Simulation summary

Compound & Method & Remark & Refractive index n at λ = 633 nm \\
\hline
melt-quenched amorphous Al0.4Ga0.3Zn0.2Mg0.1O1.35 & r²SCAN with HSE06's shift & a learned potential made the glass & 1.773 \\
melt-quenched amorphous Si0.6H0.33O0.07 (1.896 g/cm3) & r²SCAN with HSE06's shift & a learned potential made the glass; this method failed a lab check: refractive index & 3.024 \\